DFT results

vdW-DF-cx run on CdZnW2O8 (space group #3) (remark: doubtful) finished: hole mass (harmonic mean over directions) = 1.099 m_e
PBEsol run on NaCaLaCl6 (space group #149) finished: hole mass (harmonic mean over directions) = 1.477 m_e
PBE run on ZnBi2SnO6 (space group #8) (remark: doubtful) finished: hole mass (harmonic mean over directions) = 1.148 m_e
SCAN run on Pb8S6SeTe (space group #166), -1.5% uniaxial strain along [0001], other dimensions held finished: hole mass (harmonic mean over directions) = 0.128 m_e, energy relative to the unstrained cell = 1.621 meV/atom, uniaxial stress, positive in tension = -1.249 GPa
PBE+D3(BJ) run on NaAuCl2 (space group #156) (remark: doubtful: the gap is so narrow that the bands may be inverted) finished: hole mass (harmonic mean over directions) = 0.271 m_e
PBE+D4 run on InGa2AlSe4 (space group #156) finished: hole mass (harmonic mean over directions) = 0.276 m_e
PBE run on BaSrHfTiO6 (space group Cm), +1% uniaxial strain along [001] (remark: doubtful) finished: hole mass (harmonic mean over directions) = 1.391 m_e
revTPSS run on PbGeSi2O8 (space group P3m1) finished: hole mass (harmonic mean over directions) = 2.729 m_e